Simulation summary

compound & symmetry & case & method & result \\
\hline
La8GeSe4S3 & R-3m & neutral native germanium interstitial, 32-atom supercell & r²SCAN & electronic density of states near the Fermi level (within about 0.4 eV) 0.440 states/eV per atom \\
Ti2Al (0 1 0) & Pnma & film thickness 9.0 Å & HSE & electronic density of states near the Fermi level (within about 0.2 eV) 0.720 states/eV per atom \\